a-SiO₂ after densification, one Cl2 molecule | rev-vdW-DF2 on r²SCAN+rVV10 geometries (remark: not checked against measurements; the glass is a bond-switching model; for the intact gas, which may also react with the glass; in some cells a lower path may be missing) | median percolation barrier for permeation through 5 glass cells, each measured from the free gas: 3.35 eV | median of E_TS − E_min for diffusion over 5 cells (TS: highest point of the easiest path through the glass, min: lowest-energy site): 2.88 eV